With RPBE//rev-vdW-DF2, we obtain for Ru(tmm)(CO)3 adsorbed on Ru(0001) precovered with 7.5 H per nm² (1.59 nm² cell, tmm: trimethylenemethane) (remark: the same calculation in rev-vdW-DF2 missed its lab check on clean surfaces; an adsorbed state may be short-lived) an E_ads (negative if bound) of -0.71 eV and a coverage-induced change in adsorption energy from the clean surface (positive if weaker) of 0.36 eV.

Calculations on wz-Al0.75Sc0.25N with O impurities on 12.5% of anion lattice sites, compensated by vacancies on 4.17% of cation lattice sites (stress-free, one quasi-random Al34Sc12N42O6 cell, uniform polarization reversal through the layered hexagonal structure) with r²SCAN yield a Psp (half the switching charge along c) of 106.9 μC cm⁻².

Calculations on a surface Al atom (bonded to 6 Al, and to N of the adsorbate; 0.7 Å above the adsorbate-free surface's top heavy atom) beside intact adsorbed SiMe3(NMe2) on clean (111) surface of aluminum (coverage 0.91 per nm²) with r²SCAN+rVV10 yield a minimum Al–Al bond length of 2.87 Å, a maximum Al–Al bond length of 2.92 Å and a substrate–adsorbate bond distance d(Al–N) of 2.22 Å.

With ωB97M-V//ωB97X-D3(BJ), we obtain for the unimolecular decomposition SiH2I2⁻ → I + SiH2I⁻ in vacuum (remark: not checked against measurements) a 0 K dissociation energy of 1.91 eV.

Calculations on [Co(NH2OH)(H2O)5]2+ in water (octahedral, quartet, ligand bound by 1 O on N, protonated at amine N; ligand, in any protonation state: hydroxylamine) with B3LYP-D4/C-PCM with 12 explicit outer waters yield a mean bond length from Co to the ligand's O on N of 2.103 Å, an average Co–Ow bond distance of 2.148 Å, a number of solute–H···OH₂ hydrogen bonds to the outer waters of 11 and a count of accepted hydrogen bonds from outer-sphere water of 5.

Calculations on the gas-phase reaction Ga(OiPr) → Ga + OiPr with r²SCAN-D4//PBE0-D3(BJ) (remark: not checked against measurements) yield a bond-breaking enthalpy at 298 K of 390.6 kJ mol⁻¹.

Calculations on an O atom (bonded to 1 Ga and 2 Zn; to 2 Ga and 2 Zn without the defect; 2.87 Å from the defect) at an O vacancy (charge +2; the missing O was bonded to 1 In, 1 Ga and 1 Zn; nearest metals Ga at 2.2 Å, In at 2.3 Å, Zn at 2.3 Å, Zn at 2.7 Å and Zn at 3.2 Å) in amorphous phase of InGaZnO4 (3 K/ps quench) with r²SCAN (remark: such values missed their lab check; a learned potential made the glass) yield a ¹⁷O quadrupole coupling constant (C_Q) of -4.00 MHz and a η (EFG) of 0.78.

With r²SCAN+rVV10, we obtain for the reaction Si-O + H2O → Si-OH + H-O of one molecule with one Si-O bond in amorphous Si44O66 (SiOₓ, x = 1.5) (at one 1.64 Å bond picked as typical, with the attacked Si bonded to 4 O, and the leaving O to 2 Si at an angle of 124° to the bond) (remark: this method missed its lab check on reaction energies; the glass is a bond-switching model) a reaction energy ΔE referenced to the isolated molecule and the bare glass, negative if favorable of 0.62 eV.

With PBEsol ΔSCF on r²SCAN+rVV10 geometries, we obtain for a surface O atom (bonded to H and 2 Al; donating an H bond to Cl; 2.4 Å below the adsorbate-free surface's top heavy atom) beside reacted SiMe3Cl (split into C3H9Si (on O) and Cl (with no bond to the surface)) on amorphous Al2O3 surface with OH at an areal density of 7.2 nm⁻² (coverage 0.90 per nm²) (remark: its lab check passed, but had no case like this; one small patch, and a learned potential made the glass; the surface is metastable, as it has a lower form; other products may be lower) an O 1s core ionization energy (relative to the vacuum level of the surface with no adsorbate, calibrated using one experimental peak) of 538.03 eV and a XPS chemical shift of O 1s from the substrate component of 1.99 eV.

With r²SCAN+rVV10, we obtain for an W atom adsorbed on free-standing graphene containing a divacancy with 4 N-for-C substitutions around its edge (where it lands) a net Bader charge of W of 1.78 e and a d_min(W–N) of 2.00 Å.

Calculations on a free-standing (100) film of 6 cation layers cut from β (C2/m) Ga2O3 (indexed on a 12.2 × 3.0 × 5.8 Å cell, 2×1 cell, with 1 × (O replaced by 2 F) on each face per 35 Å² cell) with r²SCAN on r²SCAN+rVV10 geometries (remark: not checked against measurements) yield a surface formation energy (mean of both faces, relative to the crystal and free HF and H2O at 0 K) of 0.4 J m⁻², an energy relative to the bulk β (C2/m) phase and free HF and H2O at 0 K of 80.3 meV per cation, a formation energy of the F-substituted slab from the clean slab and HF with loss of H2O, per O replaced by 2 F (negative if favourable) of -0.523 eV and a magnitude of the vacuum potential step across the slab of 0.00 eV.

With scalar-relativistic r²SCAN, we obtain for an isolated pair of neutral Mg and Xe atoms (lowest electronic state found) a HOMO level at 1.8 Å separation of -3.33 eV, a HOMO level at 2 Å separation of -3.38 eV, a HOMO level at 2.2 Å separation of -3.48 eV, a HOMO level at 2.4 Å separation of -3.64 eV, a HOMO level at 2.6 Å separation of -3.83 eV and a HOMO level at 2.8 Å separation of -4.02 eV.

With ωB97M-V//r²SCAN+rVV10 with a CCSD(T) cluster correction, we obtain for the reaction O-H* + AlMe2(OiPr) → O-AlMe(OiPr)* + CH4 (first ligand exchange) on amorphous SiO2 with an areal OH density of 4.1 groups/nm² (1.45 nm² cell) (remark: r2SCAN+rVV10 missed its lab check on barriers; one patch of a glass that a learned potential made; the reference surface relaxed to a lower form) an energy barrier measured from the adsorbed state of 0.82 eV, an apparent activation energy (TS relative to the separated reactants) of -0.92 eV and a reverse barrier from the adsorbed products of 1.46 eV.

Calculations on the recoil ejection of F from the surface of H-capped Si(111) (one H per first-layer Si) functionalized with 7.8 F per nm² by displacement of H (kick along the outward normal to the F atom, which has 1 F-Si bond to the surface and is outermost, 1.15 nm² cell at 0 K, one trajectory after a recoil of 6.778 eV) with r²SCAN molecular dynamics yield an instantaneous Ek of F in the surface-normal direction at 6.83 fs of 4.98 eV, an instantaneous Ek of F in the surface-normal direction at 15.28 fs of 2.96 eV, an instantaneous Ek of F in the surface-normal direction at 24.37 fs of 1.79 eV, an instantaneous Ek of F in the surface-normal direction at 38.71 fs of 1.01 eV and an instantaneous Ek of F in the surface-normal direction at 57.13 fs of 0.67 eV.

Calculations on CH adlayer on the Al/Co-terminated CoAl(110) surface (0.91 nm² cell) with RPBE//rev-vdW-DF2 (remark: not checked against measurements) yield an E_f per adsorbate at 1.1 nm⁻² (average, referenced to CH4(g) and H2(g)) of 1.24 eV, an E_f per adsorbate at 4.4 nm⁻² (average, referenced to CH4(g) and H2(g)) of 1.24 eV and an E_f per adsorbate at 9.9 nm⁻² (average, referenced to CH4(g) and H2(g)) of 1.80 eV.

With rev-vdW-DF2, we obtain for the reaction Ni(CH3N(CH3)CH2C(CH3)O)(dmap)* → Ni(dmap)* + CH3N(CH3)CH2C(CH3)O* on Si-terminated NiSi2(111) (dmap: 1-dimethylamino-2-propoxide) (remark: this method puts whole depositions too far uphill) a ΔrE for separately adsorbed species of -1.32 eV.

Calculations on a lanthanum-on-zirconium substitution (La(Zr)) in baddeleyite (ZrO2) (charge 0, spin 1/2, about C1 symmetry, nucleus: Zr with 7 O at 2.01 to 2.34 Å, 2.12 Å from the atom with the most spin) with HSE (remark: a lower, rearranged state exists; the isotropic part lacks core polarization) yield a b(⁹¹Zr) (axial hf coupling, A∥ = a + 2b) of -1.10 MHz.

With PW6B95-D3(BJ)//ωB97X-D3(BJ), we obtain for the product-side complex on the gas-phase silylation pathway from SnCl2 + Si2H6 to Sn(SiH3)Cl + SiH3Cl (singlet) (remark: not checked against measurements) a H − H(separated reactants) at 298 K of 11.9 kJ mol⁻¹.

Calculations on CHCHCHCHC adsorbed on Al-terminated γ-TiAl(110) with RPBE//rev-vdW-DF2 (remark: the same calculation in rev-vdW-DF2 missed its lab check) yield a ΔE_form (ref. CH4(g) and H2(g)) of 6.50 eV.

With PBE0-D3(BJ)/SMD//B3LYP-D4, we obtain for the HF2⁻-induced splitting of the Si–N bond of the water-solvated silicon nitride cluster SiF3-N(SiH3)2 (3 further explicit waters, etchant at 1 mol/L, associative path) (remark: this method missed its lab check; in ωB97M-V/SMD it lies below a neighboring minimum, so is no barrier from that side) a relative Gibbs energy of TS1 (Si-F bond forming and H transfer, 25 °C, separated reactants taken as zero) of 31.7 kJ mol⁻¹.

With r²SCAN+rVV10, we obtain for monoclinic (P21/c) Hf0.5Zr0.5O2 with La on 12.5% of the cation sites, Si on 6.25% of the cation sites and compensating vacancies on 3.12% of the O sites (stress-free, one quasi-random Hf13Zr13La4Si2O62 cell) an average effective coordination number of La of 6.5, a mean La bond length of 2.390 Å, an average effective coordination number of Hf of 6.4, a mean Hf bond length of 2.114 Å, an average effective coordination number of Zr of 6.3 and a mean Zr bond length of 2.138 Å.

Calculations on the reaction MoBr* + H* → Mo* + HBr* on Mo(321) with harmonic transition-state theory on rev-vdW-DF2 (remark: this method missed its lab check on barriers; no saddle, and the path may rise further) yield a base-10 logarithm of the per-site forward rate constant in s⁻¹ at 200 °C and unit coverages of -15.1, a base-10 logarithm of the per-site forward rate constant in s⁻¹ at 300 °C and unit coverages of -10.0 and a base-10 logarithm of the per-site forward rate constant in s⁻¹ at 400 °C and unit coverages of -6.4.

Calculations on an O atom (bonded to 3 Si at 1.69 to 1.75 Å; 4.0 Å from the defect's centre; 0.4 Å into the amorphous SiO2 from the interface) at an O vacancy (charge +2; 2.7 Å into the amorphous SiO2 from the interface) in a stack of Si3N4 with an overlayer of SiO2 with HSE06 ΔSCF (remark: atoms' shifts narrowly missed their lab check; one small model of the interface) yield an O 1s core-level shift relative to the same atom in the defect-free structure of 3.31 eV.

Calculations on a silicon-on-nitrogen substitution (Si(N)) in wurtzite GaN (net spin 0 μB at charge +5 and 1 μB at charge +4) with HSE (remark: it has rearranged away from the named sites; one charge is never the lowest (negative U); the same atoms are lower as another defect; an unsure charge correction) yield a charge-state transition level (5+/4+) referenced to the VBM of 0.75 eV and a charge-state transition level (5+/4+) under the CBM of 2.46 eV.